## monoclinic hafnia, nearest-neighbor N_O–Ta_Hf pair, charge +1, spin 1/2, on the O site with 3 Hf at a mean 2.08 Å, about C1 symmetry, nucleus: O with 3 Hf at 2.03 to 2.16 Å, 2.8 Å from the atom with the most spin
r2SCAN on HSE06 geometries results
remark: this charge is never the stable one; in a test radical the isotropic part was over 25% off the all-electron value
isotropic ¹⁷O hyperfine constant A_iso: -11.3 MHz
axial component of the ¹⁷O hyperfine tensor, (A∥ − A_iso)/2: -5.55 MHz

## β-gallium(III) oxide (space group No. 12), Cd_Ga, charge 0, spin 1/2, on the Ga site with 6 O at a mean 2.00 Å, about C1 symmetry, nucleus: O with 3 Ga at 1.86 to 2.07 Å and 1 Cd at 2.21 Å, 4.35 Å from the atom with the most spin
PBEsol on HSE06 geometries results
isotropic ¹⁷O hyperfine constant A_iso: -20.4 MHz
axial component of the ¹⁷O hyperfine tensor, (A∥ − A_iso)/2: -22.4 MHz
¹⁷O quadrupole coupling constant: -2.17 MHz
net unpaired spin inside the atomic Voronoi polyhedron: 0.140 electrons

## tetragonal germania, nearest-neighbor N_O–N_O pair, charge +1, spin 1/2, about C1 symmetry, nucleus: O with 3 Ge at 1.85 to 1.93 Å, 2.43 Å from the atom with the most spin
r2SCAN on HSE06 geometries results
remark: this charge is never the stable one; in a test radical the isotropic part was over 25% off the all-electron value
isotropic ¹⁷O hyperfine constant A_iso: -10.7 MHz
axial component of the ¹⁷O hyperfine tensor, (A∥ − A_iso)/2: -5.12 MHz

## low quartz (silicon dioxide), nearest-neighbor S_O–Sn_Si pair, charge +1, spin 1/2, about C1 symmetry, nucleus: O with 2 Si at 1.62 to 1.63 Å, 3.02 Å from the atom with the most spin
r2SCAN on HSE06 geometries results
remark: in a test radical the isotropic part was over 25% off the all-electron value
isotropic ¹⁷O hyperfine constant A_iso: -18.9 MHz
axial component of the ¹⁷O hyperfine tensor, (A∥ − A_iso)/2: -6.72 MHz

## alpha-aluminum oxide (space group No. 167), nearest-neighbor C_Al–Zr_Al pair, charge +1, spin 1/2, about C3 symmetry, nucleus: O with 2 Al at 1.77 to 1.80 Å and 1 Zr at 2.00 Å, 2.66 Å from the atom with the most spin, mean of 3 alike
HSE06 results
remark: this charge is never the stable one
isotropic ¹⁷O hyperfine constant A_iso: -6.51 MHz
axial component of the ¹⁷O hyperfine tensor, (A∥ − A_iso)/2: -3.18 MHz
¹⁷O quadrupole coupling constant: -3.05 MHz
η_EFG: 0.32
net unpaired spin inside the atomic Voronoi polyhedron: 0.020 electrons
PAW-sphere s spin population of the atom: 0.001 electrons

## tetragonal hafnium orthosilicate (HfSiO4) (space group No. 141), Cu_Hf, charge +1, spin 2, about C1 symmetry, nucleus: O with 1 Si at 1.63 Å, 1 Cu at 1.97 Å and 1 Hf at 2.28 Å, 1.97 Å from the atom with the most spin
DD-PBE0 on HSE06 geometries results
remark: a lower, rearranged state exists
isotropic ¹⁷O hyperfine constant A_iso: -17.7 MHz
axial component of the ¹⁷O hyperfine tensor, (A∥ − A_iso)/2: -5.15 MHz
net unpaired spin inside the atomic Voronoi polyhedron: 0.124 electrons

## sinoite (disilicon dinitride oxide), nearest-neighbor N_O–O_N pair, charge -1, spin 1/2, about C1 symmetry, nucleus: O with 2 Si at 1.61 to 1.63 Å, 1.61 Å from the atom with the most spin
r2SCAN on HSE06 geometries results
remark: this charge is never the stable one; in a test radical the isotropic part was over 25% off the all-electron value
isotropic ¹⁷O hyperfine constant A_iso: -40.1 MHz
axial component of the ¹⁷O hyperfine tensor, (A∥ − A_iso)/2: -15.2 MHz

## ordered Hf0.5Zr0.5O2 (space group No. 7), Cr_Hf, polar orthorhombic phase, Hf and Zr in alternate (001) planes, charge 0, spin 1, about C1 symmetry, nucleus: O with 1 Cr at 1.87 Å and 2 Zr at 2.08 to 2.21 Å, 1.87 Å from the atom with the most spin
r2SCAN on HSE06 geometries results
remark: in a test radical the isotropic part was over 25% off the all-electron value
isotropic ¹⁷O hyperfine constant A_iso: 2.05 MHz
axial component of the ¹⁷O hyperfine tensor, (A∥ − A_iso)/2: -4.11 MHz

## wurtzite zinc(II) oxide (space group No. 186), nearest-neighbor Ag_Zn–Ga_Zn pair, charge +1, spin 1/2, about C1 symmetry, nucleus: O with 3 Zn at 1.94 to 1.99 Å and 1 Ag at 2.08 Å, 2.08 Å from the atom with the most spin
PBEsol on HSE06 geometries results
isotropic ¹⁷O hyperfine constant A_iso: -9.11 MHz
axial component of the ¹⁷O hyperfine tensor, (A∥ − A_iso)/2: -20.1 MHz
¹⁷O quadrupole coupling constant: -1.61 MHz
net unpaired spin inside the atomic Voronoi polyhedron: 0.126 electrons

## rock-salt magnesia, nearest-neighbor Sc_Mg–Ti_Mg pair, charge 0, spin 3/2, about C2v symmetry, nucleus: O with 6 Mg at 2.08 to 2.11 Å, 4.7 Å from the atom with the most spin, mean of 2 alike
r2SCAN on HSE06 geometries results
remark: in a test radical the isotropic part was over 25% off the all-electron value
isotropic ¹⁷O hyperfine constant A_iso: -0.59 MHz
axial component of the ¹⁷O hyperfine tensor, (A∥ − A_iso)/2: -0.13 MHz

## baddeleyite (zirconium dioxide), nearest-neighbor C_O–Si_Zr pair, charge -1, spin 1/2, on the O site with 4 Zr at a mean 2.21 Å, about C1 symmetry, nucleus: O with 3 Zr at 2.03 to 2.13 Å, 2.71 Å from the atom with the most spin
r2SCAN on HSE06 geometries results
remark: this charge is never the stable one; in a test radical the isotropic part was over 25% off the all-electron value
isotropic ¹⁷O hyperfine constant A_iso: -8.24 MHz
axial component of the ¹⁷O hyperfine tensor, (A∥ − A_iso)/2: -2.63 MHz

## ZrSiO4 (space group I41/amd), La on Zr's site next to Y on Zr's site, charge 0, spin 1, about C1 symmetry, nucleus: O with 1 Si at 1.60 Å, 1 Y at 2.29 Å and 1 La at 2.40 Å, 5.61 Å from the atom with the most spin
PBEsol on HSE06 geometries results
remark: the defect's images may have set the spin's place
isotropic ¹⁷O hyperfine constant A_iso: -4.22 MHz
axial component of the ¹⁷O hyperfine tensor, (A∥ − A_iso)/2: -21.1 MHz
¹⁷O quadrupole coupling constant: -3.97 MHz
net unpaired spin inside the atomic Voronoi polyhedron: 0.266 electrons

## cubic yttria, nearest-neighbor Al_Y–Ge_Y pair, charge 0, spin 1/2, on the Y site with 6 O at a mean 2.28 Å and the Y site with 6 O at a mean 2.28 Å, about C1 symmetry, nucleus: O with 3 Y at 2.17 to 2.25 Å, 2.58 Å from the atom with the most spin
DD-PBE0 on HSE06 geometries results
remark: this charge is never the stable one
isotropic ¹⁷O hyperfine constant A_iso: -41.8 MHz
axial component of the ¹⁷O hyperfine tensor, (A∥ − A_iso)/2: -9.93 MHz
¹⁷O quadrupole coupling constant: -1.85 MHz
net unpaired spin inside the atomic Voronoi polyhedron: 0.074 electrons